DFT results

compound  space group  system  method  remark  result
tetragonal HfVAg  P4/nmm  -  r2SCAN-L  -  density of states within about 0.2 eV of the Fermi level 1.006 states/eV per atom
Sn3S  Pmm2  +2% biaxial strain in the (001) plane  HSE06  doubtful: the k-mesh, or the interpolation on it, may be too coarse  density of states within about 0.2 eV of the Fermi level 0.294 states/eV per atom; mean Fermi velocity 9.744 10⁵ m/s
rhombohedral Ta₃Ti₅  R32  -  PBEsol  -  density of states within about 0.2 eV of the Fermi level 1.457 states/eV per atom
rhombohedral SrMgPt₄Sn₂  R-3m  -  rSCAN  -  density of states within about 0.2 eV of the Fermi level 0.329 states/eV per atom
orthorhombic Ag₉Li  Pmmm  on the lattice of Ag9Cu  HSE06  doubtful: the k-mesh, or the interpolation on it, may be too coarse  density of states within about 0.2 eV of the Fermi level 0.229 states/eV per atom
KPdF3  Pm-3m  -  PBEsol  -  density of states within about 0.2 eV of the Fermi level 0.259 states/eV per atom
hexagonal SrAg₄Zn  P-6m2  +3% biaxial strain in the (0001) plane, other dimensions held  HISS  -  density of states within about 0.2 eV of the Fermi level 0.391 states/eV per atom; energy relative to the unstrained cell 13.73 meV/atom; mean in-plane stress, positive in tension 2.992 GPa
orthorhombic Ca₂PtCuAl₄  Amm2  on the lattice of Ba2PtCuAl4  r2SCAN  -  density of states within about 0.2 eV of the Fermi level 0.431 states/eV per atom; shear modulus (Hill average) 19.67 GPa; Young's modulus (Hill average) 43.14 GPa; Poisson's ratio (Hill average) 0.097; longitudinal speed of sound in a polycrystal 3.383 km/s; transverse speed of sound in a polycrystal 2.261 km/s
monoclinic Sr₂Mn₂CP₂  C2/m  -  r2SCAN  -  density of states within about 0.2 eV of the Fermi level 0.606 states/eV per atom
monoclinic Ba₃Zn₂Pb₂Ge₂  Cm  on the lattice of Ba3Zn2Sn2Pb2  HSE06  -  density of states within about 0.2 eV of the Fermi level 0.112 states/eV per atom
orthorhombic CoNi₄  Immm  -  vdW-DF2  -  density of states within about 0.2 eV of the Fermi level 1.490 states/eV per atom; spin polarisation near the Fermi level -77.33 %; largest spin moment on one atom 1.740 μB
monoclinic PtTaNbTe₆  Cm  -1.5% biaxial strain in the (001) plane  vdW-DF-C09  -  density of states within about 0.2 eV of the Fermi level 0.237 states/eV per atom
MAX-phase niobium gallium carbide  -  -  HISS+SOC  -  density of states within about 0.2 eV of the Fermi level 0.330 states/eV per atom
cubic CoRhAl  F-43m  on the lattice of CoCuAl  PBEsol  -  density of states within about 0.2 eV of the Fermi level 0.768 states/eV per atom; mean Fermi velocity 3.391 10⁵ m/s; spin polarisation near the Fermi level -57.87 %; largest spin moment on one atom 1.559 μB
trigonal TiPtSe₂Te₂  P3m1  -  r2SCAN+D3(BJ)  -  density of states within about 0.2 eV of the Fermi level 0.292 states/eV per atom
tetragonal VNbWRu₃  P4mm  +1.6% biaxial strain in the (001) plane  LDA (VWN)  -  density of states within about 0.2 eV of the Fermi level 0.966 states/eV per atom